First-principles data

1. In2GaTe2S (P4mm), under 4 GPa pressure: vdW-DF-C09 density of states within about 0.2 eV of the Fermi level 0.444 states/eV per atom
2. Sn3Zn2Te5 (R-3m), using the Pb3Zn2Te5 cell parameters: DFT-PBEsol density of states within about 0.2 eV of the Fermi level 0.188 states/eV per atom
3. NbPdNO (P4/nmm): BEEF-vdW density of states within about 0.2 eV of the Fermi level 0.559 states/eV per atom
4. cubic Mn3Ga (Fm-3m): r²SCAN-L density of states within about 0.2 eV of the Fermi level 0.684 states/eV per atom, mean Fermi velocity 2.115 10⁵ m/s, largest spin moment on one atom 3.067 μB; vs experiment: Mn3Ga (D0_22, I4/mmm): ordered moment = 3.29 μB (for Mn, 2b site, total magnitude, tilted 21 deg from c-axis, neutron diffraction)
5. NiAs-type AuSn: DFT-PBEsol density of states within about 0.2 eV of the Fermi level 0.328 states/eV per atom, mean Fermi velocity 11.53 10⁵ m/s
6. TaCdCu (P4/nmm): TM density of states within about 0.2 eV of the Fermi level 0.577 states/eV per atom
7. Sc2ZnSb4 (P-4m2), -0.8% (001) biaxial strain: DFT-r2SCAN (remark: doubtful: the k-mesh, or the interpolation on it, may be too coarse) density of states within about 0.2 eV of the Fermi level 0.289 states/eV per atom
8. rock-salt ZrN (Fm-3m): MS-B86bl density of states within about 0.2 eV of the Fermi level 0.328 states/eV per atom, mean Fermi velocity 10.31 10⁵ m/s
9. IrCo2CuAl4 (R-3m): DFT-r2SCAN density of states within about 0.2 eV of the Fermi level 0.608 states/eV per atom
10. Cr6SnP (Pm-3): DFT-PBEsol density of states within about 0.2 eV of the Fermi level 0.894 states/eV per atom, shear modulus (Hill average) 102.6 GPa, Young's modulus (Hill average) 260.0 GPa, elastic constant C11 337.5 GPa, elastic constant C12 110.9 GPa, elastic constant C44 96.00 GPa
11. Ti3TaTl2C2 (P3m1), under 1.5 GPa pressure: DFT-r2SCAN density of states within about 0.2 eV of the Fermi level 0.359 states/eV per atom
12. Ni3Zn2Sn (P-3m1), +3.6% shear strain between [11-20] and [0001]: MGGAC density of states within about 0.2 eV of the Fermi level 0.479 states/eV per atom
13. Mo2PtCo5 (Amm2): DFT (LDA) density of states within about 0.2 eV of the Fermi level 1.040 states/eV per atom, spin polarisation near the Fermi level -7.67 %, largest spin moment on one atom 0.359 μB
14. Ta7V (Pmmm), +1.6% (100) biaxial strain: DFT (LDA) density of states within about 0.2 eV of the Fermi level 1.438 states/eV per atom
15. MgZrCu4 (F-43m): DFT-HSE06 density of states within about 0.2 eV of the Fermi level 0.315 states/eV per atom
16. NaZnBi (P4/nmm): DFT-PBEsol density of states within about 0.2 eV of the Fermi level 0.161 states/eV per atom